NbZr5C6 (C2/m)
functional: PET-OMat-S (machine-learned potential)
ΔHf: -0.87 eV/atom